Simulation summary

compound  system  method  remark  energy of the heaped or upright form less the flat-lying form [eV]
gold cluster (n = 6) on a bare GaAs(110) substrate  unreacted with the surface  HSE06+D3(BJ)//r2SCAN+rVV10  the same calculation in r2SCAN+rVV10 missed its lab check; the flat form isn't level  0.39